Formula, Case, Method, Remark, "Ru 3d5/2 core-level binding energy (CLBE, Fermi-level reference, aligned to one measured peak) [eV]", EB(Ru 3d5/2) − EB(substrate Ru 3d5/2) [eV]
bare Ru(0001), "surface Ru atom (bonded to 9 Ru, and to Cl and Al of the adsorbate; level with the adsorbate-free surface's top heavy atom; one of 2 alike) beside intact adsorbed AlCl3, coverage 0.99 per nm²", RPBE ΔSCF on r2SCAN+rVV10 geometries, "its lab check passed, but had no case like this; at best metastable, as a reacted form is lower", 279.79, -0.21